{"compound": "K2TaBiO6", "space_group": "Fm-3m", "method": "revPBE", "remark": "doubtful: it includes the strain energy of another functional's geometry", "excess enthalpy over a mechanical mixture of Pm-3m KTaO3 and Pm-3m KBiO3 [meV/atom]": 10.25}